Within DFT-r2SCAN, neutral O at an interstitial site (O$_{\mathrm{i}}$) in VNbC$_{2}$ [R$\bar{3}$m] (supercell of 28 atoms) is found to have a largest shift of a host atom of 0.358 Å. A neutral vacant O site (VO) (next to 1 Ti) in BTO [Amm2] (supercell of 30 atoms) was studied in DFT-PBE, where its largest shift of a host atom equals 0.335 Å. A neutral vacant In site (VIn) in InAlCTe [R3m] (supercell of 28 atoms) was studied in DFT-PBEsol, where its largest shift of a host atom equals 0.277 Å. Within DFT-PBEsol, the neutral Rb self-interstitial (Rb$_{\mathrm{i}}$) in rubidium hydride [I4/mmm] (32-atom simulation cell, -2% equibiaxial strain parallel to (001)) is found to have a largest shift of a host atom of 0.657 Å. A neutral As interstitial in GaAlPAs [Pmm2] (32-atom cell) was studied in DFT-PBEsol, where its largest shift of a host atom equals 1.334 Å. Within DFT-PBE, the neutral Al self-interstitial (Al$_{\mathrm{i}}$) in InAlO$_{3}$ [R3m] (supercell of 35 atoms) is found to have a largest shift of a host atom of 1.150 Å. A neutral Li interstitial in Sn2Ge3SiN8 [C2/m] (28-atom cell) was studied in DFT-PBEsol, where its largest shift of a host atom equals 0.308 Å. Within r2SCAN+D3(BJ), the neutral Se self-interstitial (Se$_{\mathrm{i}}$) in Mo$_{2}$S$_{3}$Se [P$\bar{3}$m1] (supercell of 36 atoms) is found to have a largest shift of a host atom of 1.638 Å. Within DFT-PBEsol, neutral O at an interstitial site (O$_{\mathrm{i}}$) in molybdenum mononitride [P6$_{3}$/mmc] (32-atom simulation cell, -0.8% equibiaxial strain parallel to (0001)) is found to have a largest shift of a host atom of 0.504 Å. The neutral In self-interstitial (In$_{\mathrm{i}}$) in InAlP$_{2}$ [P3m1] (supercell of 36 atoms) was studied in DFT-PBEsol, where its largest shift of a host atom equals 0.246 Å. Within DFT-PBEsol, a neutral C interstitial in TaCuAl10 [P-1] (36-atom cell) is found to have a largest shift of a host atom of 0.171 Å. Within DFT-PBE, neutral H at an interstitial site (H$_{\mathrm{i}}$) in palladium silicide [P31m] (supercell of 27 atoms) is found to have a largest shift of a host atom of 0.243 Å. Within r2SCAN+D3(BJ), the neutral Te self-interstitial (Te$_{\mathrm{i}}$) in Mo$_{2}$Se$_{3}$Te [P3m1] (supercell of 24 atoms) (remark: doubtful: the cells may differ in a second way, such as a distortion that only some of them made, so their differences needn't come from the stated change) is found to have a largest shift of a host atom of 1.256 Å. Within DFT-r2SCAN, the neutral Th self-interstitial (Th$_{\mathrm{i}}$) in L12 ThRh$_{3}$ (supercell of 32 atoms) is found to have a largest shift of a host atom of 0.605 Å. Neutral B at an interstitial site (B$_{\mathrm{i}}$) in delta-AuSn [P6$_{3}$/mmc] (supercell of 32 atoms) was studied in DFT-PBE, where its largest shift of a host atom equals 1.036 Å. Within DFT-PBEsol, a neutral Tl interstitial in TlAlPAs [P3m1] (36-atom cell) is found to have a largest shift of a host atom of 0.515 Å. Within rev-vdW-DF2, neutral Cu at an interstitial site (Cu$_{\mathrm{i}}$) in WMo$_{3}$SSe$_{7}$ [P3m1] (supercell of 36 atoms) is found to have a largest shift of a host atom of 0.155 Å. Neutral O at an interstitial site (O$_{\mathrm{i}}$) in HfTiC$_{2}$ [R$\bar{3}$m] (supercell of 28 atoms) was studied in DFT-PBEsol, where its largest shift of a host atom equals 0.162 Å. Within DFT-PBEsol, neutral H at an interstitial site (H$_{\mathrm{i}}$) in Al$_{2}$PAs [R3m] (supercell of 28 atoms) is found to have a largest shift of a host atom of 0.864 Å. A neutral C interstitial in rock-salt HfN [Fm-3m] (32-atom cell) was studied in DFT (LDA), where its largest shift of a host atom equals 1.393 Å. Neutral Cu at an interstitial site (Cu$_{\mathrm{i}}$) in SiGe$_{3}$ [P$\bar{4}$m2] (supercell of 32 atoms) was studied in DFT-r2SCAN, where its largest shift of a host atom equals 0.051 Å. The neutral P self-interstitial (P$_{\mathrm{i}}$) in tin triphosphide [R$\bar{3}$m] (supercell of 32 atoms) was studied in DFT-PBE, where its largest shift of a host atom equals 0.688 Å. A neutral O vacancy in double perovskite La2CrFeO6 [R-3] (30-atom cell) was studied in DFT-PBEsol, where its largest shift of a host atom equals 0.342 Å. A neutral Ta interstitial in TaNbP2 [Cm] (24-atom cell) was studied in DFT-r2SCAN, where its largest shift of a host atom equals 1.517 Å.